A neutral vacant phosphorus site in Cs₂PtP₂ (cesium platinum phosphide) (Cmcm, no. 63) (30 atoms per supercell) was studied in HSE06 (remark: doubtful: a missing or small moment may come from starting with too little spin, or none), where its computed widest gap near the Fermi level equals 0.753 eV and its computed gap between filled and empty levels equals 0.000 eV.

WHfTiS₆ (tungsten hafnium titanium sulfide) (P312, no. 149) was studied in OFR2 (remark: doubtful), where its volume equals 19.2 Å³ per atom.